formula; system; method; remark; result
two-atom system of uncharged Na and S in free space; lowest-energy electronic solution found; scalar-relativistic r2SCAN; -; "splitting between the two lowest-energy electron configurations found (R = 0.4 Å) 0.52 eV; splitting between the two lowest-energy electron configurations found (R = 0.45 Å) 0.43 eV; splitting between the two lowest-energy electron configurations found (R = 1.8 Å) 0.47 eV; splitting between the two lowest-energy electron configurations found (R = 2 Å) 0.05 eV; splitting between the two lowest-energy electron configurations found (R = 2.2 Å) 0.34 eV"
H2S adsorbed at the bare (001) face of β-Mo2N; non-dissociative adsorption, θ = 0.69 nm⁻²; rev-vdW-DF2; "the surface is metastable, as it has a lower form; at best metastable, as a reacted form is lower in r2SCAN+rVV10; a bond of the surface opens"; shortest S_ads–Mo_surf bond distance 2.50 angstrom
gas-phase reaction InCl3(PMe3) → InCl3 + PMe3; -; a collision-limit estimate on ωB97M(2)//PBE0-D3(BJ); not checked against measurements; "common logarithm of an upper bound on the high-pressure-limit rate constant in s⁻¹ at 200 °C 2.0; common logarithm of an upper bound on the high-pressure-limit rate constant in s⁻¹ at 300 °C 4.8; common logarithm of an upper bound on the high-pressure-limit rate constant in s⁻¹ at 400 °C 6.7"
C2H5 on Ir(211); -; rev-vdW-DF2; -; "q_ads (Bader) -0.10 e; ΔWF on adsorption, 1.09 nm² per adsorbate -0.48 eV; harmonic ν_max of the adsorbate 3014 cm⁻¹"
gaseous Ga(iPr)3; name: triisopropylgallium; ωB97M-V//ωB97X-D3(BJ); -; "Ga-centred 4p character of the orbital holding the additional electron in the structurally relaxed anion 66 %; Ga-centred 4s character of the orbital holding the additional electron in the structurally relaxed anion 12 %; C-centred 2p character of the orbital holding the additional electron in the structurally relaxed anion 9 %; H-centred 1s character of the orbital holding the additional electron in the structurally relaxed anion 5 %; added-electron orbital character not attributable to occupied free-atom shells (geometry-optimized anion) 5 %; rms radius of the anion orbital holding the extra electron after geometry relaxation 2.2 angstrom"
gas-phase MoO2F2 fragmenting into MoO2F and atomic fluorine; -; r2SCAN-D4//ωB97X-D3(BJ); not checked against measurements; bond cleavage energy at 0 K 5.80 eV
WOCl4 on p(2×2)-O/Ru(0001), 0.25 ML O in hcp hollows; non-dissociative adsorption, θ = 0.99 nm⁻²; r2SCAN+rVV10; "not checked against measurements; at best metastable, as a reacted form is lower in r2SCAN+rVV10"; binding energy to the surface (negative if bound) -3.07 eV
free-standing rock-salt (Fm-3m) GaN(110) slab with 10 cation layers; no adsorbates; one-shot HSE06 on r2SCAN+rVV10 orbitals and geometries; not checked against measurements; energy of the crystal that it was cut from relative to the bulk wurtzite (P63mc) phase 971.7 meV per cation